Formula  Symmetry  System  Functional  Remark  Result
gallium sesquioxide  C2/m, No. 12  (111) surface plane, β-gallia-type structure, axes b < c < a, β = 104°, 17.9 Å slab, relaxed in the 1×1 cell, cut between atomic planes 1.16 Å apart, with O outermost on both sides, on one of the slab's two faces, for the O atom 0.16 Å below the outermost atom  r2SCAN meta-GGA  a lower structure may be missing  atomic displacement along the outward surface normal from the bulk-truncated position 0.01 angstrom; magnitude of the lateral shift from the unrelaxed bulk position 0.31 angstrom; partial charge from Bader analysis -1.22 e; d_min(O-Ga) 1.814 angstrom
iridium  Fm-3m, No. 225  kink in the {100}-microfaceted close-packed step (A step) on the (111) surface, unreconstructed vicinal (15 13 23) surface, kink spacing 12.2 Å, terrace width 8.9 Å, averaged over Ir atoms with coordination number 9 (cutoff 3.25 Å)  DFT (PBEsol)  -  displacement u⊥ from the bulk lattice site (normal to the vicinal plane, positive outwards) -0.07 angstrom; average bond length change relative to bulk -1.1 %; occupied d-band center relative to the Fermi level -3.23 eV
BaTiO3  P4mm  (001) surface, tetragonal perovskite structure, 16.5 Å slab, relaxed in the 1×1 cell, cut between atomic planes 1.97 Å apart, with O outermost on one side and Ba on the other, on the side cut with Ba outermost, for the outermost O atom  r2SCAN meta-GGA  in r2SCAN the structure is unstable, or nearly so, even before it's strained; may depend on the slab's thickness  atomic displacement along the outward surface normal from the bulk-truncated position -0.02 angstrom; magnitude of the lateral shift from the unrelaxed bulk position 0.00 angstrom; partial charge from Bader analysis -1.34 e; d_min(O-Ti) 1.866 angstrom
platinum  Fm-3m, No. 225  step running along the [011] direction on the (100) facet, unreconstructed monolayer-high step modeled by a (7 -1 1) vicinal slab with 9.7 Å terraces, at the Pt site having 7 neighbors within a radius of 3.32 Å  DFT (PBEsol)  -  displacement u⊥ from the bulk lattice site (normal to the vicinal plane, positive outwards) -0.20 angstrom; average bond length change relative to bulk -2.3 %; occupied d-band center relative to the Fermi level -2.64 eV
elemental tantalum  Im-3m, No. 229  step kink (step edge ∥ [1-11]) on the (110) surface, unreconstructed, from vicinal (15 10 -3), kink spacing 10.4 Å, terrace width 9.1 Å, averaged over Ta atoms with coordination number 12 (cutoff 3.41 Å)  DFT (PBEsol)  -  displacement u⊥ from the bulk lattice site (normal to the vicinal plane, positive outwards) 0.05 angstrom; average bond length change relative to bulk -0.2 %; occupied d-band center relative to the Fermi level -1.68 eV
elemental rhodium  Fm-3m, No. 225  step kink (step edge ∥ [011]) on the (100) surface, Rh atom with coordination number 9 (cutoff 3.20 Å) on the unreconstructed (29 -5 3) vicinal surface, kink spacing 10.7 Å, terrace width 9.7 Å  DFT (PBEsol)  -  displacement u⊥ from the bulk lattice site (normal to the vicinal plane, positive outwards) 0.00 angstrom; average bond length change relative to bulk -0.6 %; occupied d-band center relative to the Fermi level -2.57 eV
cobalt disilicide  Fm-3m, No. 225  (211) surface plane, fluorite phase, 16.3 Å slab model, atomic positions optimized in a (1×1) cell, cleaved between atomic layers separated by 1.08 Å, each face exposing cobalt and silicon, for the silicon lying 0.78 Å deeper than the outermost atom  r2SCAN meta-GGA  -  atomic displacement along the outward surface normal from the bulk-truncated position 0.08 angstrom; magnitude of the lateral shift from the unrelaxed bulk position 0.36 angstrom; partial charge from Bader analysis 0.10 e; d_min(Si-Co) 2.227 angstrom
carborundum  P63mc, No. 186  (01-12) surface plane, 4H polytype, 16.5 Å thick slab, relaxed (1×1) surface cell, cut dividing one atomic layer between two C-terminated sides, Si atom 1.05 Å below the topmost atom on one slab face  r2SCAN meta-GGA  may depend on the slab's thickness  atomic displacement along the outward surface normal from the bulk-truncated position 0.01 angstrom; magnitude of the lateral shift from the unrelaxed bulk position 0.17 angstrom; partial charge from Bader analysis 2.70 e; d_min(Si-C) 1.858 angstrom; magnetic moment on the atom 0.00 Bohr magnetons
zirconium boride  P6/mmm, No. 191  (10-10) surface plane, AlB2-type, 16.5 Å thick, relaxed p(1×1) cell, d(cut) = 0.91 Å, B termination opposite Zr termination, B side, B at 0.52 Å below the surface-most atom  r2SCAN meta-GGA  r2SCAN probably overstates the clean faces' magnetism  atomic displacement along the outward surface normal from the bulk-truncated position 0.08 angstrom; magnitude of the lateral shift from the unrelaxed bulk position 0.00 angstrom; partial charge from Bader analysis -0.06 e; nearest-neighbor B-B distance 1.668 angstrom
Co  Fm-3m  kink in the B step (close-packed, with a triangular microfacet) on the (111) surface, unreconstructed, from the vicinal (13 15 7) surface with kinks 8.6 Å apart and terraces 7.1 Å wide, for the Co atom with 8 neighbours within 2.94 Å  DFT (PBEsol)  -  displacement u⊥ from the bulk lattice site (normal to the vicinal plane, positive outwards) -0.08 angstrom; average bond length change relative to bulk -1.4 %; occupied d-band center relative to the Fermi level -2.04 eV; magnetic moment on the atom 1.75 Bohr magnetons
niobium trialuminide  I4/mmm, No. 139  (101) surface plane, D022 slab (17.5 Å, relaxed 1×1), fractured between planes spaced 0.87 Å, pure Al termination top and bottom, one surface of the slab, the Al atom 2.50 Å below the outermost atomic position  r2SCAN meta-GGA  r2SCAN probably overstates the clean faces' magnetism  atomic displacement along the outward surface normal from the bulk-truncated position 0.00 angstrom; magnitude of the lateral shift from the unrelaxed bulk position 0.00 angstrom; partial charge from Bader analysis 0.33 e; d_min(Al-Nb) 2.677 angstrom
tantalum monophosphide  I41md, No. 109  (001) surface plane, NbAs-type structure, relaxed 1×1 slab of 17.1 Å, cut between atomic planes spaced 1.90 Å, one face ending in Ta and the other in P, P-terminated face, Ta atom 0.96 Å deeper than the outermost atom  r2SCAN meta-GGA  r2SCAN probably overstates the clean faces' magnetism; the clean faces are a reconstruction, which may need heat to form  atomic displacement along the outward surface normal from the bulk-truncated position 0.02 angstrom; magnitude of the lateral shift from the unrelaxed bulk position 0.00 angstrom; partial charge from Bader analysis 1.48 e; d_min(Ta-P) 2.536 angstrom
TiN  Fm-3m  open step along [11-2] on the N-ended (111) surface, unreconstructed, one layer high, from the vicinal (7 11 9) surface with terraces 13.4 Å wide, second lowest-energy edge termination in PBEsol at midway chemical potentials, whose least coordinated atom is N with 2 neighbours, stoichiometric, for the Ti atom with 5 neighbours within 2.53 Å  DFT (PBEsol)  -  displacement u⊥ from the bulk lattice site (normal to the vicinal plane, positive outwards) 0.12 angstrom; average bond length change relative to bulk -1.7 %; occupied d-band center relative to the Fermi level -3.13 eV